Simulation summary

## orthorhombic CsCuO2 in Cmcm, temperature: 300
Boltzmann equation in r2SCAN+U results
mean lattice thermal conductivity in r2SCAN+U at 300 K: 4.78 W/(m K)
lattice thermal conductivity in its worst direction at 300 K by the Boltzmann equation in r2SCAN+U: 1.06 W/(m K)
ratio of the best direction's lattice thermal conductivity to the worst's at 300 K by the Boltzmann equation in r2SCAN+U: 11.38
mean width of the phonons, as a share of their frequency, at 300 K by the Boltzmann equation in r2SCAN+U: 4.00 %
share of the lattice thermal conductivity that is tunnelling between modes at 300 K by the Boltzmann equation in r2SCAN+U: 6.00 %